Computed values

r2SCAN+rVV10 gives the band of the Si-O stretch of OH bonded to Si (3 modes per cell) at the reacting site before the step O-H* + Si(nPr)(OMe)3 → O-Si(nPr)(OMe)2* + MeOH on a-SiO₂ terminated by OH at an areal density of 4.1 nm⁻² (1.5 nm² supercell) (remark: not checked against measurements; one small patch, and a learned potential made the glass; less sure, as it couples to atoms that were held) an infrared intensity (per cell, field normal to the surface) of 110 km/mol.